First-principles data

compound & space group & functional & B$_0$ [GPa] \\
\hline
GaRhCo$_5$Mo & No. 47 & PBEsol & 259 \\
LaPd5P & P4/mmm & HSE06 & 135 \\